In-Ga-Zn oxide (amorphous, 3:1:1 metal atomic ratio), O atom (of a hydroxyl; neighbours Ga at 1.96 Å (which has 6 O), In at 2.14 Å (5 O); H at 0.981 Å; 0.98 Å from the defect) at an O vacancy holding two H (charge +2; as one H on metal and a hydroxyl; the missing O was bonded to 2 In and 1 Ga; nearest metals Ga at 1.7 Å, In at 2.3 Å, In at 2.9 Å, In at 3.3 Å and Zn at 3.4 Å)
functional: r2SCAN
remark: such values missed their lab check; a learned potential made the glass; includes a lasting rearrangement of the glass
C_Q(¹⁷O): 6.42 MHz
η_Q: 0.68

cobalt deposition via CoH(PF₃)₄(g) + 1/4 HCHO(g) → Co(s) + 4 PF₃(g) + 1/4 CH₄(g) + 1/4 H₂O(g)
functional: rev-vdW-DF2
remark: this method missed its lab check, putting depositions too far uphill
reaction energy without zero-point or thermal corrections: 1.51 eV
reaction free energy ΔG(T = 200 °C, p_i = 1 bar for each gas): -1.18 eV
reaction free energy ΔG(T = 300 °C, p_i = 1 bar for each gas): -1.70 eV
reaction free energy ΔG(T = 400 °C, p_i = 1 bar for each gas): -2.21 eV

CH₃C(C)NC(CH₂)NC(CH₂)CH₂ on η2-CuAl(001) with mixed Al/Cu termination (cell axes ordered b < c < a)
functional: rev-vdW-DF2
remark: this method missed its lab check
formation energy relative to CH₄(g), NH₃(g) and H₂(g): 8.61 eV

amorphous indium zinc oxide with an atomic In:Zn ratio of 5:1, O atom (bonded to 4 In; 2.98 Å from the defect) at interstitial H (charge -1; as a hydroxyl; nearest metals Zn at 2.4 Å, In at 2.6 Å, In at 2.9 Å, In at 3.0 Å and In at 3.0 Å)
functional: r2SCAN
remark: not checked against measurements; a learned potential made the glass; the structure isn't a minimum in HSE06; it may ionize in a larger cell; metals trap two of the electrons, and in HSE06 such forms are almost never as stable as charge +1; includes a lasting rearrangement of the glass; without the cell's charged background, about 0.2 eV higher per unit of positive charge; with the core hole its sign may differ
initial-state oxygen 1s core-electron binding energy minus its mean value in the film without defects: -0.15 eV
change in the atom's initial-state O 1s binding energy on introducing the defect: -0.05 eV

HCl* → Cl* + H* bond scission on Si-terminated Mo₃Si (110) pre-covered with 8.9 Cl nm⁻², periodic surface cell of 1.35 square nanometres
functional: r²SCAN+rVV10//rev-vdW-DF2
remark: not checked against measurements; the layer rearranges into a higher form than its reference, and a lower one may exist
ΔE of reaction with adsorbates at infinite separation: 0.02 eV

cleavage of the Si–O bond by HF in water for the SiF₃-OSi(OH)₃ cluster model of SiO₂, 4 additional explicit H₂O, etchant at 1 mol L⁻¹, associative reaction path
functional: ωB97M-V/SMD//B3LYP-D4
remark: this method missed its lab check
E_el(reactant complex) − E_el(separated reactants): -50.5 kJ/mol
electronic energy of TS1 (Si–F bond formation and H transfer) relative to the separated reactants: -46.3 kJ/mol
electronic energy of INT1 (adduct) relative to the isolated reactants: -88.9 kJ/mol
electronic energy of TS2 (Si–O bond formation) relative to separated reactants: -64.6 kJ/mol
electronic energy of the second reaction intermediate (adduct) measured from the reactants at infinite separation: -88.9 kJ/mol
ΔE(TS3, H transfer) relative to isolated reactants: -81.0 kJ/mol

alpha-GaN, complex of P substituting for N and B substituting for Ga, charge +1, spin 1/2, about Cs symmetry, nucleus: Ga with 3 N at 1.92 to 1.93 Å and 1 P at 2.25 Å, 2.25 Å from the atom with the most spin, mean of 2 alike
functional: DD-PBE0 on HSE06 geometries
remark: this charge is never the stable one
⁶⁹Ga quadrupole coupling constant: 9.52 MHz
Voronoi atomic spin population ρ: 0.011 electrons

low quartz (SiO₂), complex of P substituting for Si and C substituting for O, lowest-energy configuration for each charge state
functional: r2SCAN
remark: the supercell may bias an open shell's anisotropy; not checked against measurements
slope of the defect formation energy versus biaxial strain in the (001) plane (tensile positive) for charge state 0: -7 meV/%
minimum ∂E_form/∂ε over orientations, uniaxial tension along [100] with lateral relaxation, charge state 0: -22 meV/%
rate of change of the formation energy with uniaxial-stress tensile strain along [100], q = 0, highest value over orientations: 23 meV/%

the aqueous conversion of [TiO(C9H7NO)(H2O)4]²⁺ (distorted octahedral, singlet, ligand bound by 1 phenolic O, protonated at ring N) to [TiO(C9H7NO)(H2O)3]²⁺ (trigonal bipyramidal, singlet, ligand bound by 1 phenolic O, protonated at ring N), balanced by liquid water; ligand, in any protonation state: 8-hydroxyquinolinate
functional: r²SCAN-D4/SMD//B3LYP-D4 with no outer waters
remark: not checked against measurements
ΔG° at 25 °C: 6.1 kJ/mol

β-Si3N4(0001) with 6.0 NH2 and 6.0 NH per nm², Hf atom (in a molecule with no bond to the surface; bonded to 2 Cl and 10 C) of intact adsorbed HfCp2Cl2, coverage 0.67 per nm²
functional: PBEsol ΔSCF on r²SCAN+rVV10 geometries
remark: not checked against measurements; less sure for a transition metal in a compound
core-level Hf 4f7/2 binding-energy shift (relative to Hf bonded to 2 Cl and 10 C in gaseous HfCp2Cl2): -1.16 eV

ZrSiO4 (space group I41/amd), La on Zr's site next to La on Zr's site, charge -1, spin 1/2, about Cs symmetry, nucleus: La with 8 O at 2.27 to 2.49 Å, part of the defect, 2.39 Å from the atom with the most spin
functional: PBEsol on HSE06 geometries
remark: the isotropic part lacks core polarization
A_iso(¹³⁹La): -18.7 MHz
anisotropic ¹³⁹La hyperfine coupling constant b (A∥ = a + 2b): 36.7 MHz

beta-Ga₂O₃ (space group C2/m), complex of F substituting for O and Ca substituting for Ga, lowest-energy configuration for each charge state
functional: DD-r²SCAN
remark: not checked against measurements
Ω_rel at q = 0: 12.5 Å^3
slope of the defect formation energy versus biaxial strain in the (001) plane (tensile positive) for charge state 0: -243 meV/%
slope of defect formation energy vs. axial tensile strain, uniaxial stress in the [100] direction, q = 0: -54 meV/%

Pca2₁ ZrO₂, 0% biaxially strained (011) film, homogeneous polarization reversal along the T-phase path
functional: r²SCAN+rVV10
remark: not checked against measurements
polarization switching barrier: 43.4 meV per formula unit
half the switched polarization along c: 53.7 μC/cm2
out-of-plane P_s: 37.9 μC/cm2

elementary step N₂H₄* → NH₂NH* + H* on CH₂CHCH₂-covered Mo(321) with 2.7 preadsorbed CH₂CHCH₂ per nm², periodic surface cell of 1.11 square nanometres
functional: harmonic transition-state theory on r²SCAN+rVV10//rev-vdW-DF2
remark: the same calculation in rev-vdW-DF2 missed its lab check on clean surfaces' barriers; any barrier to entering the layer is left out
log10(reaction probability per collision from the gas) at 300 °C, site blocking by the layer ignored: 0.0

In-Ga-Zn oxide (amorphous, 3:2:1 metal atomic ratio), O atom (bonded to 2 In and 1 Ga; 3.19 Å from the defect) at an O vacancy (charge +2; the missing O was bonded to 1 Ga and 3 Zn; nearest metals Zn at 2.4 Å, Zn at 2.5 Å, Zn at 2.6 Å, Ga at 2.7 Å and In at 3.1 Å)
functional: HSE06 on r²SCAN geometries
remark: such values missed their lab check; a learned potential made the glass
C_Q(¹⁷O): 5.46 MHz

Zr (space group P6₃/mmc), B in an interstitial position, p(B₂H₆) = p(H₂) = 1 bar, assuming no compound formation
functional: PBEsol on rescaled r²SCAN geometries
remark: the same calculation in r2SCAN missed its lab check on heats of solution; beyond the dilute limit, so only a formal value
log10 of the equilibrium concentration of dissolved B in atoms per host atom at 100 °C: 13.2
log10 of the equilibrium concentration of dissolved B in atoms per host atom at 400 °C: 9.6
log10 of the equilibrium concentration of dissolved B in atoms per host atom at 800 °C: 8.1